Simulation summary

Task: estimate the PBEsol result for the (110) surface of TaMnRuGa (F-43m) (4.3 Å film).
Answer: mean distance to the nearest neighbour 2.481 Å, distance between the film's outermost nuclei 2.630 Å and shortest distance between two atoms 2.437 Å

Q: What does HSE06 give for Hg₄Zn₄SeSTe₆ (P1)?
A: The calculated band gap is 0.72 eV.

Q: What does r2SCAN+SOC give for the (1 0 0) face of Sc$_{3}$Ir$_{2}$Cu (#65) (4.6 Å thick film)?
A: The density of states within about 0.2 eV of the Fermi level is 0.730 states/eV per atom.

Task: estimate the HSE06 result for the (11$\bar{2}$0) face of HgInPSe (#160) (6.3 Å thick film).
Answer: electron affinity 4.08 eV

Q: What does r2SCAN+D3(BJ)-ATM give for V substituting for Ge in chalcopyrite CdGeP2 (I-42d) (1 in 8) (remark: doubtful: it includes the strain energy of another functional's geometry)?
A: The substitution energy is -0.01 eV.

Task: estimate the r2SCAN result for a neutral Cd vacancy in CdAl2S3Se (P1) (35-atom cell, from the pure elements).
Answer: defect formation energy 4.24 eV

Q: What does AM05 give for Co$_{2}$Ni$_{3}$Al$_{2}$ (#12)?
A: The density of states within about 0.2 eV of the Fermi level is 0.933 states/eV per atom, the spin polarisation near the Fermi level is -37.94 % and the largest spin moment on one atom is 1.254 μB.

Q: What does PBEsol give for a neutral germanium self-interstitial (Ge$_\text{i}$) in NbGeAs (#129) (24-atom simulation cell)?
A: The density of states within about 0.4 eV of the Fermi level is 0.380 states/eV per atom.